Simulation summary

Calculations on the reaction Hf(HCOO)* + F* + HCOOH(g) → Hf(HCOO)2* + HF(g) at the added Hf atom (originally bonded to 6 F) on HfF4(100) with one added HfF4 unit (1.52 nm² slab cell) with HSE06-D3(BJ)//r2SCAN+rVV10 (remark: not checked against measurements) yield a ΔE_rxn for the ligand-uptake step of -0.52 eV. With r2SCAN+rVV10, we obtain for the reaction Sn(dmae)* + Hdmae(g) → Sn(dmae)2* + H* (on O) (dmae = 2-dimethylaminoethoxide) at a top Sn atom (originally bonded to 5 O) on uncovered (110) surface of SnO2 in the rutile structure (1.29 nm² slab cell) (remark: not checked against measurements; a state may be metastable; crowded by its periodic images; sensitive to the slab's thickness) a ΔE_rxn for the ligand-uptake step of -0.55 eV. With HSE06-D3(BJ)//r2SCAN+rVV10, we obtain for the reaction In(SCH3)* + F* + CH3SH(g) → In(SCH3)2* + HF(g) at a top In atom (originally bonded to 6 F) on InF3(01-12) (1.17 nm² cell) (remark: not checked against measurements) a ΔE_rxn for the ligand-uptake step of -0.10 eV. With rev-vdW-DF2//r2SCAN+rVV10, we obtain for the reaction Y* + F* + HCl(g) → YCl* + HF(g) at the added Y atom (originally bonded to 6 F) on YF3(010) with one added YF3 unit (1.66 nm² slab cell) (remark: not checked against measurements) a ΔE_rxn for the ligand-uptake step of 0.11 eV. Calculations on the reaction Al(C2H5)* + F* + C2H6(g) → Al(C2H5)2* + HF(g) at a top Al atom (originally bonded to 6 F) on six-coordinate site of α-AlF3(01-12) (1.92 nm² slab cell) with rev-vdW-DF2//r2SCAN+rVV10 (remark: not checked against measurements; a state may be metastable) yield a ΔE_rxn for the ligand-uptake step of 3.29 eV. Calculations on the reaction Al* + N2H4(g) → Al(N2H4)* at a top Al atom (originally bonded to 3 F and 3 O) on α-Al2O3(0001) slab with a fluorinated surface holding 10.2 F per nm² (reconstructed surface, 1.37 nm² cell) with ωB97M-V//r2SCAN+rVV10 (remark: not checked against measurements; the surface has many rebuilt forms, and lower ones may exist) yield a ΔE_rxn for the ligand-uptake step of -2.64 eV. With r2SCAN+rVV10, we obtain for the reaction La* + Cl* + CF3COOH(g) → La(CF3COO)* + HCl(g) at a top La atom (originally bonded to 8 Cl) on LaCl3(10-10) facet (1.96 nm² slab cell) (remark: not checked against measurements) a ΔE_rxn for the ligand-uptake step of -0.38 eV. With HSE06-D3(BJ)//r2SCAN+rVV10, we obtain for the reaction InCl3(N2H4)* + N2H4(g) → InCl3(N2H4)2* at a top In atom (originally bonded to 5 O) on bare bixbyite In2O3(111) (1.78 nm² cell) (remark: not checked against measurements; a state may be metastable) a ΔE_rxn for the ligand-uptake step of -1.55 eV.